First-principles data

Formula	Symmetry	Method	Remark	PbO–PbS mixing energy (Pbcm endmembers as reference) [meV per atom]
orthorhombic Pb2SO	Pmc2_1	r2SCAN meta-GGA	doubtful: it includes the strain energy of another functional's geometry	169.5